Computed values

Compound, Space group, Functional, Density of states N(E) averaged over approximately E_F ± 0.4 eV [states/eV per atom]
Ti6PtGe2, "P-62m, No. 189", r²SCAN, 0.924